Within DFT-PBE, tetragonal tin dioxide (I4̄, no. 82) (remark: doubtful) is found to have a directional harmonic mean hole mass ⟨1/mh*⟩⁻¹ of 9.067 m0.

cubic barium titanate (Pm3̄m, no. 221) (-1.5% biaxial strain in the (001) plane) was studied in DFT-PBE (remark: doubtful), where its directional harmonic mean hole mass ⟨1/mh*⟩⁻¹ equals 1.152 m0.

Within DFT-PBE, rhombohedral Al7 As4 Sb3 (R3m, no. 160) (-4.5% biaxial strain in the (0001) plane, other dimensions held) (remark: doubtful: the gap is so narrow that the bands may be inverted) is found to have a directional harmonic mean hole mass ⟨1/mh*⟩⁻¹ of 0.282 m0.

cubic O7 Ta2 Zn2 (Fd3̄m, no. 227) was studied in revPBE, where its directional harmonic mean hole mass ⟨1/mh*⟩⁻¹ equals 1.332 m0.

Within rev-vdW-DF2, AlB3N4 (Pmm2) (remark: doubtful) is found to have a directional harmonic mean hole mass ⟨1/mh*⟩⁻¹ of 1.138 m0.

rhombohedral Ga2 S1 Se1 (R3m, no. 160) (+3.38% shear strain between [1-100] and [0001]) was studied in DFT-PBE, where its directional harmonic mean hole mass ⟨1/mh*⟩⁻¹ equals 0.308 m0.

Within DFT-PBEsol, an ultrathin sheet of Cl6 Co1 Cr1 (on the lattice of TiCrCl6) is found to have a directional harmonic mean hole mass ⟨1/mh*⟩⁻¹ of 2.438 m0 and a highest spin magnetic moment among all atomic sites of 2.797 Bohr magnetons.

Within DFT-PBE, tetragonal As2 O9 Pb1 Ta2 (I4/mmm, no. 139) is found to have a directional harmonic mean hole mass ⟨1/mh*⟩⁻¹ of 1.669 m0.

trigonal S1 Se1 Te1 Zn3 (P3m1, no. 156) was studied in mBJ, where its directional harmonic mean hole mass ⟨1/mh*⟩⁻¹ equals 0.369 m0.

Within WC, cubic perovskite calcium stannate (Pm3̄m, no. 221) (remark: doubtful) is found to have a directional harmonic mean hole mass ⟨1/mh*⟩⁻¹ of 1.002 m0.

triclinic Br7 Cl1 Ta1 Y1 (P1, no. 1) (+2.4% biaxial strain in the (100) plane) was studied in DFT (LDA), where its directional harmonic mean hole mass ⟨1/mh*⟩⁻¹ equals 0.991 m0, its strain energy per atom equals 3.574 meV/atom and its mean biaxial stress (tension positive) equals 0.833 GPa.

monoclinic Lu1 O8 Ta2 Y1 (C2, no. 5) was studied in DFT-PBE, where its directional harmonic mean hole mass ⟨1/mh*⟩⁻¹ equals 1.880 m0.

Within PBEsol+SOC, cubic gallium arsenide (F4̄3m, no. 216) (on the lattice of GaP) is found to have a directional harmonic mean hole mass ⟨1/mh*⟩⁻¹ of 0.118 m0. In experiments on unstrained GaAs (F-43m), the hole mass is 0.5 m_e (averaged).

Within r2SCAN+rVV10, monoclinic Hf1 S4 Zr1 (P2/m, no. 10) (-1% biaxial strain in the (100) plane) is found to have a directional harmonic mean hole mass ⟨1/mh*⟩⁻¹ of 0.631 m0.

Within DFT (r2SCAN), HfSiO4 (Pmmm) (at 5 GPa) is found to have a directional harmonic mean hole mass ⟨1/mh*⟩⁻¹ of 2.196 m0.

21R-silicon carbide (R3m, no. 160) (+0.8% biaxial strain in the (10-10) plane) was studied in DFT-PBEsol, where its directional harmonic mean hole mass ⟨1/mh*⟩⁻¹ equals 0.658 m0, its strain energy per atom equals 2.194 meV/atom and its mean biaxial stress (tension positive) equals 4.263 GPa. Measurements on unstrained SiC (alpha, wurtzite, P63mc) find a hole mass of 1 m_e (300 K).

Within DFT-PBE, orthorhombic Ba2 O9 Sn3 Sr1 (Cmmm, no. 65) (remark: doubtful) is found to have a directional harmonic mean hole mass ⟨1/mh*⟩⁻¹ of 1.035 m0.

monoclinic O8 Si3 Ti1 (P2/m, no. 10) was studied in DFT-PBEsol, where its directional harmonic mean hole mass ⟨1/mh*⟩⁻¹ equals 1.555 m0.

alpha-NaAlO2 (R-3m) (+2.4% biaxial strain in the (0001) plane) was studied in GLLB-SC, where its directional harmonic mean hole mass ⟨1/mh*⟩⁻¹ equals 2.178 m0.

Within PBE+U, monoclinic zinc silicon nitride (P2₁/c, no. 14) (-1.5% biaxial strain in the (001) plane, other dimensions held) (remark: doubtful) is found to have a directional harmonic mean hole mass ⟨1/mh*⟩⁻¹ of 1.143 m0.

monoclinic Mg1 O6 Sn5 (Cm, no. 8) (+2.4% uniaxial strain along [010]) was studied in DFT (r2SCAN), where its directional harmonic mean hole mass ⟨1/mh*⟩⁻¹ equals 0.920 m0, its strain energy per atom equals 5.447 meV/atom and its σ (uniaxial, tension positive) equals 4.326 GPa.

Within DFT (r2SCAN), orthorhombic Hf1 P2 S6 (Fdd2, no. 43) is found to have a directional harmonic mean hole mass ⟨1/mh*⟩⁻¹ of 1.578 m0.

Within optB88-vdW, wurtzite aluminum antimonide is found to have a directional harmonic mean hole mass ⟨1/mh*⟩⁻¹ of 0.204 m0. Experiment gives AlSb (zincblende, F-43m) a hole mass of 0.4 m_e (300 K).

Within DFT-PBE, monoclinic zirconium tetrachloride (P2/c, no. 13) (remark: doubtful) is found to have a directional harmonic mean hole mass ⟨1/mh*⟩⁻¹ of 1.797 m0.